Crystal, Space group, System, Method, Result
SnZnO2, "P4mm, No. 99", -, LDA, E_f -1.3 eV atom⁻¹
CaLaTi2O6, "Fm-3m, No. 225", at 4.5 GPa, PBE+U+SOC, average volume per atom 12 Å³ per atom
SrAg4BaO4, "C2, No. 5", -, PBE, E_f -1.1 eV atom⁻¹
PrBiTe2Cl2, P4mm, -0.5% uniaxial strain along [110], PBE+D3(BJ), average volume per atom 27 Å³ per atom